Calculated properties

Task: estimate the PBE result for Mg7MnAs4 (P-42m).
Answer: average DOS within approximately ±0.4 eV of the Fermi level 0.491 states/eV per atom, spin polarization near the Fermi level -26.23 % and largest on-site spin moment 3.379 Bohr magnetons